Computed values

Task: estimate the DFT (PBEsol) result for TaNbMo2 in C2/m.
Answer: E_f -0.09 eV per atom